LDA gives Na2GeS3 [No. 36] (on the lattice of Ag2GeS3) (remark: doubtful) a directional harmonic mean hole mass ⟨1/m_h*⟩⁻¹ of 1.735 m0.
GFN1-xTB (tight binding) gives AlB3N3P [No. 25] (remark: doubtful) a directional harmonic mean hole mass ⟨1/m_h*⟩⁻¹ of 0.919 m0.
r2SCAN predicts that RbCuTiN2 [No. 115] (-1.5% uniaxial strain along [100]) has a directional harmonic mean hole mass ⟨1/m_h*⟩⁻¹ of 1.410 m0, a total energy per atom referenced to zero strain of 1.827 meV atom⁻¹ and a uniaxial stress (tension positive) of -2.224 GPa.
r2SCAN gives alpha-magnesium sulfate (-0.75% uniaxial strain along [010]) a directional harmonic mean hole mass ⟨1/m_h*⟩⁻¹ of 2.098 m0, a total energy per atom referenced to zero strain of 0.367 meV atom⁻¹ and a uniaxial stress (tension positive) of -0.978 GPa.
r2SCAN gives Sc5BN6 [R32] a directional harmonic mean hole mass ⟨1/m_h*⟩⁻¹ of 0.705 m0.
PBEsol predicts that GaSc5N6 [No. 187] has a directional harmonic mean hole mass ⟨1/m_h*⟩⁻¹ of 0.302 m0.
rev-vdW-DF2 gives SrTiO3 [P4mm] (remark: doubtful) a directional harmonic mean hole mass ⟨1/m_h*⟩⁻¹ of 1.176 m0.
PBE gives BiIn2GaSe6 [No. 146] (+1.8% shear strain between [11-20] and [0001]) (remark: doubtful: the k-points may have missed a band edge, or a crossing of bands) a directional harmonic mean hole mass ⟨1/m_h*⟩⁻¹ of 0.565 m0.
PBE gives MgCd7Se3Te5 [Cm] a directional harmonic mean hole mass ⟨1/m_h*⟩⁻¹ of 0.195 m0.
PBEsol gives Mg2SO4 [No. 13] a directional harmonic mean hole mass ⟨1/m_h*⟩⁻¹ of 0.557 m0.
optB86b-vdW gives a sheet of Mo2SSe3 a directional harmonic mean hole mass ⟨1/m_h*⟩⁻¹ of 0.625 m0.
revPBE+D3 predicts that ordered GaSe0.5S0.5 [No. 186] has a directional harmonic mean hole mass ⟨1/m_h*⟩⁻¹ of 0.317 m0.
LDA gives IF3 [Cmc21] a directional harmonic mean hole mass ⟨1/m_h*⟩⁻¹ of 1.393 m0.
PW91 gives WO3 [P4/nmm] (+0.75% uniaxial strain along [001]) (remark: doubtful) a directional harmonic mean hole mass ⟨1/m_h*⟩⁻¹ of 1.629 m0.
PBEsol predicts that Mg6S4SeTe [No. 156] has a directional harmonic mean hole mass ⟨1/m_h*⟩⁻¹ of 0.449 m0.
GFN1-xTB (tight binding) predicts that ordered W0.25Mo0.75S0.75Se1.25 [No. 156] has a directional harmonic mean hole mass ⟨1/m_h*⟩⁻¹ of 1.151 m0.